Computed values

crystal	symmetry	functional	remark	result
NdPrTe	I4/mmm, No. 139	r2SCAN+rVV10	4f levels left out	computed energy gap 0.00 eV
AlIn2N3	Cmc21, No. 36	HSE06, on the structure from r2SCANh, of the electrons alone, at long wavelengths	-	n_HSE06 2.369; optical birefringence from the HSE06 hybrid functional 0.021